Computed values

compound  symmetry  case  theory  remark  surface energy [J/m2]
Ga₂Ti₂TaNbO₁₂  #35  (110) slab  r2SCAN+rVV10  -  1.33
WOF₆  #8  (40-1) slab  r2SCAN+U+rVV10  -  0.13
Sc₃As₂S  #71  (001) slab  DFT-PBEsol  -  0.73
AlSi₂C₂N  #160  (0001) slab  DFT-r2SCAN  may be polar  3.78